Within HSE12s, Ni2Co3Pd2 [C2/m] is found to have a net spin moment of 1.24 μ_B/atom.